DFT results

- LiO (space group P4₂/mnm, tetragonal), neutral H interstitial defect (Hᵢ), supercell of 32 atoms, under lithium-rich conditions: AM05 (remark: doubtful: it includes the strain energy of another functional's geometry) formation energy -0.7 eV
- CaPd₄Al₆ (space group P-6m2, hexagonal), Pt-on-Pd substitution (Pt_Pd) (9-fold site), substitution level 1/12: SevenNet-l3i5 (machine-learned potential) ΔE_sub -1.0 eV